rock-salt lead selenide, Ar interstitial (Arᵢ) / r2SCAN+rVV10 / Ar–Pb nearest-neighbour bond length for charge 0 2.98 Å